Calculations on C on N's site next to interstitial H in wurtzite AlN (P63mc) (charge -1, spin 1/2, about Cs symmetry, nucleus: Al with 4 N at 1.85 to 1.90 Å, 4.06 Å from the atom with the most spin, mean of 2 alike) with DD-PBE0 on HSE06 geometries (remark: this charge is never the stable one) yield a ²⁷Al quadrupolar coupling constant of -2.97 MHz and a net spin within the atom's Voronoi cell of 0.005 electrons. With r²SCAN on HSE06 geometries, we obtain for the v<sub>O</sub>-C<sub>O</sub> complex in α-Al<sub>2</sub>O<sub>3</sub> (charge +1, spin 1/2, about C1 symmetry, nucleus: Al with 4 O at 1.77 to 2.03 Å and 1 C at 1.87 Å, 1.87 Å from the atom with the most spin) a ²⁷Al quadrupolar coupling constant of -16.4 MHz and a net spin within the atom's Voronoi cell of 0.002 electrons.